DFT results

crystal & space group & system & functional & E$_g$ of the adopted band structure in HSE06 with spin-orbit interaction [eV] \\
\hline
orthorhombic ZrSnTe$_4$ & Cmc2$_1$, No. 36 & - & r²SCAN's bands fitted to HSE06's (with spin-orbit coupling) & 0.31 \\
tetragonal CdSiP$_2$ & I$\bar{4}$2d, No. 122 & temperature: 300, bands: hse06, carriers: holes, doping: 19 & r²SCAN's bands fitted to HSE06's (with spin-orbit coupling) & 2.00 \\
tetragonal Ag$_2$CdSiTe$_4$ & I$\bar{4}$, No. 82 & temperature: 600, bands: hse06, carriers: electrons, doping: 19 & r²SCAN's bands fitted to HSE06's (with spin-orbit coupling) & 1.26 \\
In2S3 & R-3c & - & r²SCAN's bands fitted to HSE06's (with spin-orbit coupling) & 1.49 \\